Q: What does RPBE give for C solute at the bcc W Σ7 (321)[-111] STGB (1.06 at/nm² of solute) (remark: the same calculation in r2SCAN missed its lab check)?
A: The segregation energy from its most stable site in bulk W (negative if bound) (most stable site) is -2.02 eV.